Computed values

- rhombohedral Zr3Au2N2 [R-3m, #166]: r2SCAN compression modulus 176 GPa
- monoclinic LaCoAl [C2/m, #12], (100) surface, non-spin-polarized: PBEsol surface energy σ 1.0 J/m2